Calculations on the reaction Mg(PMe3)* + 2 Cl* → Mg vacancy + MgCl2(PMe3)(g) at a top Mg atom (originally bonded to 5 Cl) on MgCl2 surface with (10-14) orientation (1.56 nm² cell) with RPBE//r²SCAN+rVV10 (remark: not checked against measurements) yield a desorption energy of the etch product of 1.54 eV. Calculations on the reaction Zn(CF3COO)2* → Zn vacancy + Zn(CF3COO)2(g) at a top Zn atom (originally bonded to 4 F and 1 O) on surface-fluorinated wurtzite ZnO(10-10), θ(F) = 11.9 nm⁻² (1.34 nm² cell) with RPBE//r²SCAN+rVV10 (remark: not checked against measurements; the surface is metastable, as it has a lower form) yield a desorption energy of the etch product of 0.66 eV. With r²SCAN+rVV10, we obtain for the reaction Sr* + 2 F* → Sr vacancy + SrF2(g) at a top Sr atom (originally bonded to 7 F) on SrF2 surface with (111) orientation (1.29 nm² cell) (remark: not checked against measurements) a desorption energy of the etch product of 6.80 eV. With ωB97M-V//r²SCAN+rVV10, we obtain for the reaction AlBr2* + F* → Al vacancy + AlFBr2(g) at a top Al atom (originally bonded to 4 F and 2 O) on amorphous AlOF (in a rebuilt form of the surface, 1.39 nm² cell) (remark: not checked against measurements; a state may be metastable; one site of one small amorphous model) a desorption energy of the etch product of 5.21 eV.